orthorhombic Rh3Si4 (space group Pnma, orthorhombic), (100)-oriented surface, outermost layer Rh, subsurface Si by r²SCAN -> isotropic surface stress f (tensile positive) 3.5 N/m